crystal & space group & case & method & remark & result \\
\hline
Sc$_{4}$Zn (101) surface & #139 & film 12.7 angstroms in thickness & HSE06 & doubtful: it includes the strain energy of another functional's geometry & surface energy 1.46 J/m2 \\
BaCu$_{2}$In (11-20) surface & #166 & film 6.7 angstroms in thickness & HSE06 & - & density of states within about 0.2 eV of the Fermi level 0.658 states/eV per atom \\
In$_{3}$Ga$_{3}$SSe$_{5}$ & #8 & 2D form, 1-layer & LDA & doubtful: it includes the strain energy of another functional's geometry & formation energy -0.50 eV/atom \\
barium manganese fluoride (BaMnF$_{4}$) & #36 & (010) face, film 7.5 angstroms in thickness & PBEsol & not the ground state & electron affinity 2.13 eV \\
Hf$_{4}$C$_{2}$AsS (11-20) surface & #187 & film 8.4 angstroms in thickness & r2SCAN+SOC & - & work function 3.67 eV \\
ScHf$_{4}$In$_{5}$ & #123 & neutral In on the Sc site (In$_\text{Sc}$), pure-element reservoirs, 40-atom supercell & r2SCAN & - & formation energy 0.82 eV \\
calcium iridate (CaIrO$_{3}$) & #62 & (001) face, film 7.9 angstroms in thickness & r2SCAN & - & density of states within about 0.2 eV of the Fermi level 0.625 states/eV per atom \\
CrNi$_{5}$ & #123 & - & MACE-MPA-0 (machine-learned potential) & - & volume 11.0 Å³/atom \\
RbErO$_{2}$ (11-20) surface & #166 & film 3.4 angstroms in thickness & r2SCAN+SOC & - & electron affinity 1.19 eV \\
Ag7Al3 & Pmm2 & (110) surface, 9.4 Å film & PBEsol & - & theoretical band gap 0.00 eV \\
ordered Cs$_{0.5}$Na$_{0.5}$PbBr$_{3}$ & #146 & neutral Li at an interstitial site (Li$_\text{i}$), pure-element reservoirs, 30-atom supercell & HSE06 & doubtful: it includes the strain energy of another functional's geometry & formation energy -0.48 eV \\
Mg3HgTeSe3 & R3m & - & HSE06 & - & volume 28.7 Å³/atom \\
ordered LiSn$_{0.5}$Ge$_{0.5}$S$_{2}$ & #8 & - & HSE06 & - & theoretical widest gap near the Fermi level 2.682 eV; theoretical gap between filled and empty levels 2.682 eV \\
Bi$_{2}$O$_{9}$Si$_{3}$ & P6$_{3}$/m, hexagonal & Ir substitutional on Bi, substituted fraction x = 1/4 & r2SCAN+rVV10 & doubtful: it includes the strain energy of another functional's geometry & substitution energy 4.60 eV \\
Sc3CoCu2 & Cmmm & (010) surface, 20.2 Å film & PBEsol & - & density of states within about 0.2 eV of the Fermi level 0.700 states/eV per atom; spin polarisation near the Fermi level 1.45 %; largest spin moment on one atom 0.304 μB \\
K4PdAs2 & R-3m & (0001) surface, 9.2 Å film & r2SCAN & - & density of states within about 0.2 eV of the Fermi level 0.789 states/eV per atom \\